Calculated properties

| Crystal | Symmetry | Functional | Remark | Magnetic moment [μ_B/atom] |
|---|---|---|---|---|
| tetragonal barium peroxide | - | r²SCAN | - | 0.00 |
| Li4Ga2Al | R-3m | r²SCAN | - | 0.00 |
| Al1 In1 Mg1 S4 | Imma | r²SCAN | - | 0.00 |
| Hf1 N2 Zn1 | R-3m | r²SCAN | - | 0.00 |
| Bi1 O7 Ru2 | I212121 | r²SCAN | - | 0.00 |
| Ge1 Mg4 S5 | R-3m | r²SCAN | - | 0.00 |
| Bi1 Sb3 | P2/m | r²SCAN | - | 0.00 |
| Rh2 Sb2 Sr1 | P4/nmm | r²SCAN | the magnetic order is undecided | 0.00 |
| Al1 Cu4 Zn5 | R-3m | r²SCAN | - | 0.00 |
| Al2 C2 Zn1 | I-42d | r²SCAN | - | 0.00 |
| silicon disulfide | Fdd2 | r²SCAN | - | 0.00 |
| B1 Ca1 Pd6 Y1 | F-43m | r²SCAN | - | 0.00 |
| F3 Nb1 O3 Ta1 | Cc | r²SCAN | - | 0.00 |
| Gd1 Na1 O6 Ti2 | Cmc21 | r²SCAN | - | 0.00 |
| Cd1 Cs2 Ge1 Te4 | Pca21 | r2SCAN+rVV10 | - | 0.00 |
| Al3 Pd4 Zn1 | P4/mmm | r²SCAN | - | 0.00 |
| Be2 Ge2 Mg1 Nb2 | Immm | PBEsol | - | 0.00 |
| cubic antiperovskite Ca3AuN | - | PBEsol | - | 0.00 |
| N4 Si1 Ta3 | Pm-3m | r²SCAN | - | 0.00 |
| ordered ZnI2.5Cl0.5 | C2 | r2SCANh | - | 0.00 |
| Mo3 N4 Ta3 | Amm2 | r²SCAN | - | 0.00 |
| V1 Zr1 | Pm-3m | r²SCAN | - | 0.00 |
| SrSn2P2 | R-3m | HSE06 | - | 0.00 |
| Ba3 O6 Y2 | I4/mmm | r²SCAN | - | 0.00 |
| B4 Mo1 Os1 | Pmma | r²SCAN | - | 0.00 |
| Ba1 S8 | P2/c | r²SCAN | - | 0.00 |
| B4AsP3 | I-42m | HSE06 | - | 0.00 |
| Al4 Na2 O7 | P-3 | r²SCAN | - | 0.00 |
| F8 Li2 O1 Se1 Ta2 | P4/n | r2SCANh | - | 0.00 |
| YSnI | P4/nmm | r²SCAN | - | 0.00 |
| Cl1 La4 O4 Sb1 | Cmmm | r²SCAN | - | 0.00 |
| Ag4 Al1 Ba1 | P-6m2 | r²SCAN | - | 0.00 |